Computed values

crystal, space group, case, theory, result
Sr2MgTeO6, C2/m, -, HSE06, formation energy per atom -2.42 eV atom⁻¹
trigonal AgCu3Ga2, P3m1, -, PBEsol, ρ(300 K) 7.5 μΩ·cm
monoclinic VAl, P2_1/m, -, SCAN+rVV10, average volume per atom 14.0 Å³/atom
TaCo2P2, P-3m1, on the lattice of ZrCo2P2, r2SCAN+rVV10, density of states N(E) averaged over approximately E_F ± 0.2 eV 0.544 states/eV per atom